Relaxed structures from a DFT study of Ni on Ga's site at the perfect screw dislocation in GaP (F-43m)

They can include metastable forms and reference structures, such as a clean host or a free molecule. Learned potentials proposed many of the starting structures, and made any amorphous part.

The defect in the dipole's cell (Ga287NiP288, charge +1), relaxed in r2SCAN:
576
Lattice="20.4179 -18.8984 1.9269 19.8643 18.8984 -1.9277 0 0 15.4207" pbc="T T T"
Ga 28.948 9.831 -0.933
P 13.307 8.985 -0.72
P 26.71 9.087 -0.721
Ga 13.303 6.625 -0.649
Ga 15.532 9.784 -0.574
Ga 24.45 13.029 -0.57
P 17.796 5.887 -0.485
P 24.487 5.939 -0.539
Ga 20.019 6.693 -0.467
P 20.008 9.054 -0.508
Ga 22.234 9.861 -0.544
P 15.53 12.144 -0.538
P 22.223 12.223 -0.484
Ga 17.749 12.953 -0.451
Ga 17.826 3.529 -0.343
P 17.718 15.312 -0.302
Ga 19.933 16.134 -0.279
Ga 39.143 0.381 0.034
P 19.867 18.489 -0.022
Ga 5.561 0.456 0.099
Ga 28.862 0.507 0.232
P 24.715 -3.514 0.363
Ga 13.578 -2.844 0.369
P 5.473 2.804 0.371
Ga 34.588 3.465 0.415
Ga 26.946 -2.704 0.458
P 32.368 2.622 0.572
Ga 7.698 3.554 0.608
Ga 11.351 -6.056 0.745
P 11.395 -3.736 0.663
P 7.699 5.927 0.709
P 29.208 -6.693 0.789
Ga 30.084 6.675 0.872
P 9.936 9.041 0.941
P 30.086 9.04 0.948
Ga 9.93 6.672 1.024
P 9.091 -6.705 1.075
Ga 31.423 -5.931 1.135
P 27.837 5.977 1.179
Ga 12.174 9.786 1.163
Ga 25.592 9.877 1.243
P 12.236 2.679 1.292
Ga 27.849 3.639 1.257
P 14.437 5.859 1.322
P 25.591 12.245 1.312
P 31.261 -3.563 1.371
Ga 16.663 6.656 1.421
Ga 23.368 6.723 1.396
P 16.656 9.017 1.371
P 23.361 9.085 1.368
Ga 18.88 9.822 1.421
Ga 14.403 12.932 1.375
P 4.551 -3.504 1.523
Ga 6.764 -2.667 1.454
P 10.301 -0.554 1.503
P 25.636 2.79 1.521
Ga 14.451 3.495 1.468
P 21.144 5.916 1.468
P 18.868 12.183 1.472
Ga 21.09 12.991 1.467
Ga 33.555 -2.824 1.601
P 18.952 2.74 1.62
Ga 21.167 3.555 1.605
P 21.052 15.35 1.621
Ga 12.439 0.353 1.844
Ga 25.596 0.421 1.823
P 33.49 -0.472 1.858
P 16.826 -0.433 1.947
P 23.416 -0.384 1.907
Ga 35.747 0.345 1.946
Ga 2.196 0.42 1.93
Ga 19.032 0.387 1.897
P 6.684 -0.327 2.007
P 19.221 -16.16 2.208
Ga 21.437 -15.338 2.221
P 21.353 -3.547 2.198
Ga 16.891 -2.792 2.189
Ga 23.573 -2.73 2.234
P 19.152 -6.716 2.348
Ga 21.375 -5.906 2.35
P 14.677 -3.605 2.315
P 35.72 2.695 2.3
Ga 4.362 3.588 2.31
P 21.418 -12.976 2.352
Ga 16.938 -12.253 2.397
Ga 23.642 -12.167 2.423
P 16.934 -9.888 2.447
P 23.647 -9.799 2.449
Ga 19.16 -9.079 2.397
Ga 14.685 -5.966 2.445
P 28.282 -3.4 2.446
P 14.711 -13.063 2.493
P 25.89 -6.611 2.493
Ga 10.196 -2.803 2.501
Ga 25.875 -8.984 2.574
P 8.824 2.886 2.621
Ga 31.227 3.481 2.628
Ga 12.461 -9.114 2.656
P 12.463 -6.757 2.67
Ga 28.134 -5.799 2.654
P 31.225 5.853 2.731
Ga 28.919 0.482 2.853
Ga 8.742 0.564 2.895
Ga 28.953 9.849 2.923
P 11.077 5.874 3.016
P 32.599 -6.753 3.059
Ga 7.964 -5.867 3.062
P 28.993 2.825 3.139
Ga 11.075 3.5 3.118
Ga 26.716 6.729 3.147
P 13.297 9.024 3.136
P 26.715 9.091 3.143
P 7.986 -3.489 3.222
Ni 30.343 -2.741 3.239
Ga 13.304 6.654 3.209
P 24.489 5.943 3.317
P 20.006 9.049 3.347
Ga 15.529 9.8 3.281
Ga 22.231 9.855 3.311
P 15.519 12.161 3.318
Ga 24.448 13.022 3.279
Ga 24.511 3.583 3.438
P 17.79 5.877 3.37
Ga 20.014 6.687 3.387
P 22.222 12.216 3.369
Ga 17.743 12.963 3.406
P 34.8 -3.609 3.45
Ga 3.403 -2.727 3.508
P 15.589 2.703 3.453
P 22.295 2.774 3.55
Ga 17.812 3.515 3.513
Ga 37.017 -2.792 3.564
P 17.708 15.324 3.555
Ga 19.925 16.141 3.581
P 26.838 -0.327 3.734
P 3.263 -0.38 3.839
P 20.157 -0.407 3.844
P 36.958 -0.436 3.807
Ga 15.63 0.356 3.817
Ga 22.349 0.42 3.815
P 19.842 18.496 3.845
P 13.383 -0.459 3.917
Ga 32.529 0.306 3.93
Ga 5.444 0.426 3.92
Ga 39.165 0.386 3.853
P 22.565 -16.123 4.124
P 18.019 -3.581 4.127
Ga 20.233 -2.762 4.098
Ga 18.082 -15.387 4.164
P 24.771 -3.495 4.196
Ga 13.526 -2.81 4.222
P 5.486 2.799 4.227
P 18.065 -13.023 4.304
Ga 20.29 -12.209 4.287
P 20.288 -9.844 4.325
P 22.515 -6.669 4.297
Ga 18.035 -5.941 4.27
Ga 27.019 -2.656 4.266
P 30.422 -0.723 4.32
Ga 34.583 3.472 4.289
P 24.763 -12.949 4.356
Ga 15.816 -9.112 4.391
Ga 22.515 -9.034 4.36
P 15.815 -6.751 4.357
Ga 24.743 -5.857 4.383
Ga 13.593 -12.276 4.465
Ga 26.987 -12.157 4.523
P 13.594 -9.917 4.534
P 26.992 -9.794 4.524
P 11.279 -3.511 4.499
P 32.359 2.647 4.467
Ga 7.689 3.676 4.502
P 29.236 -6.661 4.64
Ga 11.301 -5.907 4.593
P 7.685 6.01 4.575
Ga 29.226 -9.032 4.737
Ga 30.079 6.664 4.719
P 30.083 9.031 4.794
P 9.938 9.066 4.792
P 9.082 -6.679 4.936
Ga 31.476 -5.938 4.927
Ga 9.936 6.697 4.874
P 31.525 -3.576 4.956
P 27.85 5.91 5.033
Ga 12.164 9.836 5.022
Ga 27.857 3.536 5.139
Ga 25.581 9.883 5.095
P 12.224 2.632 5.176
P 14.431 5.844 5.172
P 16.654 9.015 5.221
P 23.356 9.081 5.224
P 25.575 12.242 5.171
Ga 14.399 12.942 5.24
Ga 6.783 -2.702 5.282
Ga 14.444 3.472 5.33
P 21.14 5.917 5.322
Ga 16.659 6.651 5.274
Ga 23.362 6.719 5.251
Ga 18.88 9.822 5.274
P 18.87 12.185 5.322
Ga 21.095 12.995 5.319
P 4.558 -3.517 5.371
Ga 33.724 -2.819 5.403
P 25.628 2.799 5.375
Ga 8.713 0.523 5.513
P 18.951 2.741 5.47
Ga 21.166 3.558 5.455
P 21.063 15.356 5.47
P 33.785 -0.471 5.725
P 16.822 -0.441 5.742
Ga 19.018 0.385 5.718
Ga 25.722 0.454 5.651
P 6.576 -0.374 5.794
P 23.505 -0.369 5.754
Ga 2.188 0.419 5.816
Ga 35.937 0.375 5.797
Ga 12.35 0.317 5.913
P 21.38 -3.538 6.048
Ga 16.883 -2.796 6.027
P 19.224 -16.159 6.055
Ga 21.439 -15.344 6.069
P 14.671 -3.613 6.137
Ga 23.608 -2.718 6.079
P 21.419 -12.982 6.204
P 19.16 -6.71 6.205
Ga 21.385 -5.9 6.205
P 35.761 2.71 6.15
Ga 4.357 3.584 6.15
Ga 16.938 -12.249 6.255
Ga 23.642 -12.174 6.277
P 16.937 -9.884 6.306
P 23.637 -9.813 6.302
Ga 19.163 -9.075 6.254
P 25.865 -6.656 6.348
Ga 14.683 -5.974 6.284
P 28.12 -3.505 6.34
P 14.711 -13.058 6.361
Ga 25.865 -9.02 6.425
P 8.819 2.764 6.41
Ga 12.456 -9.118 6.477
P 12.455 -6.757 6.464
Ga 28.094 -5.868 6.513
Ga 31.181 3.496 6.519
Ga 10.194 -2.896 6.568
P 30.446 -0.562 6.614
P 31.209 5.865 6.591
Ga 28.948 9.832 6.775
P 32.575 -6.682 6.942
Ga 7.944 -5.878 6.93
Ga 30.371 -2.885 6.886
P 10.288 -0.57 6.908
Ga 11.037 3.503 6.944
P 11.062 5.873 6.862
Ga 13.298 6.642 7.05
Ga 26.709 6.734 6.972
P 13.298 9.009 6.97
P 26.709 9.089 6.983
P 7.945 -3.515 7.109
P 28.965 2.761 7.061
Ga 15.528 9.792 7.133
Ga 24.448 13.03 7.141
P 17.796 5.889 7.226
P 24.487 5.938 7.168
Ga 20.018 6.695 7.243
P 20.006 9.056 7.204
Ga 22.232 9.862 7.166
P 15.524 12.153 7.169
P 22.22 12.224 7.228
P 34.806 -3.603 7.338
P 15.615 2.71 7.312
Ga 24.505 3.578 7.307
Ga 17.746 12.958 7.258
Ga 37.018 -2.789 7.437
Ga 3.416 -2.72 7.358
P 22.288 2.771 7.399
Ga 17.826 3.53 7.367
P 17.723 15.317 7.411
Ga 19.937 16.135 7.434
Ga 32.507 0.321 7.576
Ga 22.339 0.414 7.638
P 3.344 -0.37 7.698
P 20.13 -0.404 7.682
P 26.727 -0.373 7.67
P 36.958 -0.437 7.723
Ga 15.791 0.366 7.666
Ga 39.155 0.387 7.74
P 19.868 18.49 7.689
P 13.64 -0.486 7.753
Ga 5.561 0.456 7.809
Ga 20.226 -2.759 7.94
P 22.557 -16.122 7.982
Ga 18.106 -15.367 8.018
P 18.007 -3.574 7.974
Ga 28.859 0.527 7.97
Ga 20.298 -12.205 8.14
Ga 18.027 -5.936 8.122
P 24.721 -3.515 8.074
Ga 13.578 -2.843 8.078
P 5.473 2.803 8.081
Ga 34.591 3.473 8.129
P 18.077 -13.011 8.158
P 24.761 -12.952 8.213
P 20.289 -9.844 8.18
Ga 15.808 -9.105 8.246
Ga 22.513 -9.039 8.216
P 15.803 -6.741 8.211
P 22.508 -6.678 8.155
Ga 24.734 -5.874 8.24
Ga 26.945 -2.699 8.166
Ga 13.58 -12.257 8.324
P 32.372 2.635 8.29
Ga 7.698 3.553 8.318
Ga 26.98 -12.147 8.409
P 13.576 -9.888 8.389
P 26.986 -9.791 8.394
P 11.395 -3.735 8.372
P 7.699 5.925 8.418
P 29.224 -6.672 8.509
Ga 11.351 -6.055 8.454
Ga 29.225 -9.042 8.603
Ga 30.083 6.683 8.582
Ga 9.929 6.67 8.733
P 9.936 9.037 8.65
P 30.086 9.046 8.656
P 9.09 -6.704 8.784
Ga 31.442 -5.901 8.857
P 27.83 6.002 8.883
Ga 12.175 9.782 8.868
P 31.428 -3.517 8.969
P 12.235 2.681 9
Ga 27.834 3.673 8.964
P 14.433 5.866 9.023
Ga 25.592 9.877 8.951
P 25.591 12.245 9.021
Ga 16.66 6.659 9.13
Ga 23.368 6.723 9.104
P 16.65 9.022 9.08
P 23.361 9.085 9.077
Ga 18.876 9.824 9.131
Ga 14.4 12.93 9.088
P 4.547 -3.504 9.237
Ga 6.761 -2.667 9.166
P 10.301 -0.553 9.213
P 25.632 2.796 9.232
Ga 14.449 3.499 9.173
P 21.145 5.915 9.177
P 18.861 12.185 9.184
Ga 21.084 12.991 9.179
Ga 33.666 -2.809 9.258
P 18.953 2.739 9.328
Ga 21.168 3.553 9.313
P 21.043 15.35 9.34
Ga 25.588 0.427 9.539
P 33.531 -0.459 9.565
P 23.41 -0.382 9.616
Ga 2.196 0.418 9.641
Ga 12.439 0.354 9.553
Ga 19.033 0.385 9.604
P 16.827 -0.434 9.655
P 6.681 -0.328 9.718
Ga 35.774 0.359 9.653
P 19.225 -16.156 9.916
Ga 21.44 -15.338 9.929
P 21.343 -3.549 9.903
Ga 16.894 -2.792 9.895
Ga 23.555 -2.729 9.938
P 14.68 -3.604 10.023
P 35.732 2.706 10.01
Ga 4.36 3.582 10.021
P 21.416 -12.978 10.062
Ga 16.939 -12.25 10.107
Ga 23.639 -12.175 10.132
Ga 19.159 -9.079 10.107
P 19.15 -6.716 10.056
Ga 21.372 -5.908 10.058
P 14.713 -13.057 10.204
P 16.934 -9.886 10.157
P 23.637 -9.811 10.159
P 25.866 -6.641 10.211
Ga 14.687 -5.965 10.153
P 28.131 -3.484 10.225
Ga 10.196 -2.803 10.21
Ga 25.861 -9.004 10.286
P 8.822 2.883 10.332
Ga 31.225 3.495 10.344
Ga 12.461 -9.111 10.365
P 12.464 -6.754 10.378
Ga 28.104 -5.861 10.383
P 31.225 5.865 10.441
Ga 8.74 0.561 10.606
Ga 28.882 0.563 10.589
Ga 28.954 9.851 10.633
P 11.075 5.869 10.726
P 32.598 -6.761 10.777
Ga 7.965 -5.867 10.772
P 28.971 2.884 10.844
Ga 11.074 3.496 10.828
P 13.294 9.014 10.846
P 7.986 -3.489 10.932
Ga 13.304 6.647 10.917
Ga 26.713 6.737 10.86
P 26.715 9.097 10.855
Ga 30.335 -2.806 10.968
P 24.488 5.946 11.027
Ga 15.524 9.797 10.995
Ga 22.231 9.853 11.02
P 15.511 12.16 11.034
Ga 24.448 13.019 10.99
Ga 24.507 3.587 11.148
P 17.789 5.876 11.078
Ga 20.013 6.686 11.096
P 20.004 9.048 11.055
P 22.221 12.215 11.078
Ga 17.735 12.962 11.121
P 34.805 -3.61 11.165
Ga 3.396 -2.729 11.224
P 15.588 2.704 11.159
Ga 17.812 3.514 11.222
Ga 37.017 -2.794 11.282
P 22.293 2.775 11.26
P 17.683 15.322 11.285
Ga 19.907 16.139 11.303
P 36.962 -0.437 11.521
P 26.823 -0.327 11.451
Ga 15.631 0.356 11.525
Ga 22.343 0.42 11.526
P 13.384 -0.458 11.626
P 3.259 -0.382 11.552
P 20.153 -0.407 11.553
Ga 5.441 0.422 11.632
Ga 32.58 0.351 11.632
Ga 39.167 0.385 11.565
P 19.836 18.494 11.561
P 22.563 -16.126 11.835
P 18.015 -3.581 11.836
Ga 20.227 -2.762 11.807
Ga 18.09 -15.381 11.874
P 24.693 -3.503 11.924
Ga 13.528 -2.81 11.931
P 5.483 2.794 11.939
P 18.067 -13.019 12.014
Ga 20.291 -12.209 11.997
P 20.283 -9.846 12.036
P 22.5 -6.676 12.01
Ga 18.035 -5.941 11.98
Ga 26.902 -2.667 11.99
P 30.443 -0.564 11.973
Ga 34.598 3.493 11.998
P 24.758 -12.957 12.066
Ga 15.817 -9.11 12.102
Ga 22.508 -9.04 12.071
P 15.815 -6.749 12.066
Ga 24.724 -5.868 12.094
Ga 13.594 -12.269 12.176
Ga 26.981 -12.171 12.235
P 13.594 -9.911 12.244
P 26.981 -9.813 12.236
P 11.281 -3.511 12.208
P 32.382 2.677 12.172
Ga 7.686 3.668 12.214
Ga 11.303 -5.906 12.303
P 7.68 5.999 12.288
P 29.225 -6.706 12.366
Ga 30.079 6.668 12.431
Ga 29.216 -9.065 12.454
P 9.935 9.043 12.51
P 30.083 9.035 12.506
P 9.083 -6.678 12.646
Ga 9.932 6.679 12.589
Ga 31.484 -6.06 12.699
P 27.847 5.923 12.749
P 31.52 -3.745 12.816
Ga 12.171 9.78 12.758
Ga 25.582 9.881 12.809
P 12.224 2.63 12.887
Ga 27.847 3.553 12.856
P 14.431 5.839 12.883
P 16.654 9.011 12.931
P 23.356 9.081 12.934
P 25.576 12.24 12.882
Ga 6.783 -2.704 12.993
Ga 14.444 3.469 13.041
P 21.14 5.916 13.033
Ga 16.658 6.647 12.984
Ga 23.362 6.72 12.963
Ga 18.88 9.819 12.984
P 18.871 12.182 13.032
Ga 14.387 12.925 12.964
Ga 21.094 12.993 13.029
P 4.557 -3.519 13.083
Ga 33.698 -2.849 13.111
P 25.622 2.805 13.087
Ga 8.713 0.519 13.225
P 18.95 2.74 13.18
Ga 21.165 3.558 13.167
P 21.061 15.354 13.181
P 33.776 -0.493 13.431
Ga 19.017 0.384 13.43
Ga 25.708 0.459 13.361
P 6.575 -0.377 13.505
P 16.821 -0.44 13.452
P 23.492 -0.366 13.469
Ga 2.183 0.416 13.529
Ga 35.926 0.36 13.51
Ga 12.351 0.316 13.624
Ga 16.882 -2.795 13.738
P 19.225 -16.16 13.766
Ga 21.439 -15.346 13.78
P 14.671 -3.612 13.848
P 21.353 -3.539 13.769
Ga 23.569 -2.715 13.804
P 21.416 -12.985 13.915
P 19.155 -6.71 13.918
Ga 21.378 -5.901 13.918
P 35.758 2.702 13.858
Ga 4.354 3.58 13.862
Ga 16.944 -12.241 13.966
Ga 23.638 -12.179 13.987
P 16.939 -9.879 14.018
P 23.63 -9.819 14.012
Ga 19.163 -9.073 13.966
Ga 14.684 -5.973 13.995
P 28.072 -3.52 14.031
P 14.719 -13.043 14.071
Ga 25.857 -9.029 14.134
P 25.848 -6.667 14.057
P 8.818 2.76 14.122
Ga 12.457 -9.116 14.188
P 12.455 -6.755 14.175
Ga 28.075 -5.883 14.219
Ga 31.187 3.497 14.222
Ga 10.196 -2.898 14.278
P 30.431 -0.605 14.279
P 31.21 5.865 14.301
Ga 7.945 -5.88 14.641
Ga 30.309 -2.936 14.64
P 10.289 -0.572 14.618
P 11.063 5.865 14.578
P 32.586 -6.762 14.687
Ga 11.036 3.497 14.658
Ga 26.711 6.731 14.693
P 7.947 -3.516 14.819
P 28.971 2.749 14.758
P 15.615 2.709 15.024
Ga 24.504 3.579 15.02
P 34.732 -3.618 15.08
Ga 3.415 -2.721 15.068
P 22.287 2.774 15.113
Ga 36.967 -2.799 15.17
Ga 32.484 0.303 15.271
P 3.344 -0.37 15.409
P 20.127 -0.403 15.397
P 26.723 -0.378 15.368
P 36.942 -0.445 15.441
Ga 15.791 0.365 15.378
Ga 22.335 0.417 15.354
P 13.64 -0.486 15.465
P 22.554 -16.125 15.695
Ga 18.103 -15.372 15.729
P 18.001 -3.574 15.691
Ga 20.217 -2.758 15.661
Ga 18.025 -5.936 15.835
P 18.076 -13.015 15.869
P 24.757 -12.956 15.925
Ga 20.297 -12.206 15.851
P 20.289 -9.845 15.892
Ga 22.513 -9.039 15.927
P 15.802 -6.741 15.924
P 22.506 -6.678 15.867
Ga 24.73 -5.87 15.949
Ga 13.581 -12.256 16.034
Ga 15.808 -9.105 15.958
Ga 26.976 -12.154 16.12
P 13.576 -9.887 16.1
P 26.979 -9.798 16.103
Ga 29.216 -9.059 16.314
